With DFT (PBE), we obtain for S(001) in Cmmm, no. 65 (10.3 Å slab) an average distance from each atom to its closest neighbor of 2.345 Å, a slab thickness between the outermost nuclei of 8.010 Å and a shortest interatomic contact of 2.106 Å.
With DFT (PBEsol), we obtain for the (100) surface of Ag4TiS4 in I-42m (5.9 Å film) an average distance from each atom to its closest neighbor of 2.343 Å, a slab thickness between the outermost nuclei of 6.508 Å and a shortest interatomic contact of 2.261 Å.
Calculations on ordered NiGe0.5Si0.5(100) in Pmn21, no. 31 (10.1 Å slab) with DFT (PBEsol) yield an average distance from each atom to its closest neighbor of 2.280 Å, a slab thickness between the outermost nuclei of 8.584 Å and a shortest interatomic contact of 2.228 Å.
Calculations on a free-standing 2D crystal of SnSb2Se2Te2 in R3m, no. 160 (1 monolayer) with PBE+D3(BJ) yield an average distance from each atom to its closest neighbor of 2.928 Å, a thickness between the outermost atoms of 10.61 Å and a lattice parameter a of 4.177 Å.
With DFT (PBEsol), we obtain for a free-standing 2D crystal of Pt6TeSe10S an average distance from each atom to its closest neighbor of 2.479 Å, a thickness between the outermost atoms of 2.873 Å, a lattice parameter a of 6.413 Å, a b-axis length of 11.12 Å, an average distance d_avg from S to the 3 nearest atoms of 2.392 Å and an average distance d_avg from Te to the 3 nearest atoms of 2.627 Å.
Calculations on PbSnSeTe(11-20) in R3m, no. 160 (8.8 Å slab) with DFT (PBEsol) yield an average distance from each atom to its closest neighbor of 2.843 Å, a slab thickness between the outermost nuclei of 6.767 Å and a shortest interatomic contact of 2.755 Å.
Calculations on Ce2BiO2(101) in I4/mmm, no. 139 (7.6 Å slab) with DFT (PBEsol) yield an average distance from each atom to its closest neighbor of 2.425 Å, a slab thickness between the outermost nuclei of 5.927 Å and a shortest interatomic contact of 2.171 Å.
Calculations on a sheet of CdI2-type FeBr2 in P-3m1 (2 layers) with rVV10 yield an average distance from each atom to its closest neighbor of 2.639 Å, a thickness between the outermost atoms of 9.234 Å and a mean interlayer d-spacing of 6.204 Å.
With DFT (PBEsol), we obtain for alpha-TiO(010) (8.3 Å slab) an average distance from each atom to its closest neighbor of 2.000 Å, a slab thickness between the outermost nuclei of 6.644 Å and a shortest interatomic contact of 1.956 Å.
With DFT (PBEsol), we obtain for RuCoSi2(001) in P21, no. 4 (9.1 Å slab) an average distance from each atom to its closest neighbor of 2.323 Å, a slab thickness between the outermost nuclei of 7.559 Å and a shortest interatomic contact of 2.260 Å.
With DFT (PBEsol), we obtain for the (100) surface of Al5As2Sb3 in I-4m2 (4.2 Å film) an average distance from each atom to its closest neighbor of 2.505 Å, a slab thickness between the outermost nuclei of 3.506 Å and a shortest interatomic contact of 2.391 Å.
With PBE+D3(BJ), we obtain for a sheet of Ge2CO2 in I-4m2 (4 layers) an average distance from each atom to its closest neighbor of 1.854 Å, a thickness between the outermost atoms of 22.90 Å and a mean interlayer d-spacing of 6.230 Å.
With DFT (PBEsol), we obtain for the (11-20) surface of rhombohedral LaOF in R-3m (4.0 Å film) an average distance from each atom to its closest neighbor of 2.278 Å, a slab thickness between the outermost nuclei of 2.096 Å and a shortest interatomic contact of 2.220 Å.
With DFT (LDA), we obtain for TiMo(010) in Cmmm, no. 65 (11.5 Å slab) an average distance from each atom to its closest neighbor of 2.612 Å, a slab thickness between the outermost nuclei of 9.183 Å and a shortest interatomic contact of 2.609 Å.
With DFT (PBE), we obtain for the (110) surface of zinc-blende FeN in F-43m (10.5 Å film) an average distance from each atom to its closest neighbor of 1.799 Å, a slab thickness between the outermost nuclei of 9.106 Å and a shortest interatomic contact of 1.741 Å.
Calculations on hexagonal WSi2(11-20) in P6222, no. 180 (5.3 Å slab) with DFT (PBEsol) yield an average distance from each atom to its closest neighbor of 2.518 Å, a slab thickness between the outermost nuclei of 4.720 Å and a shortest interatomic contact of 2.476 Å.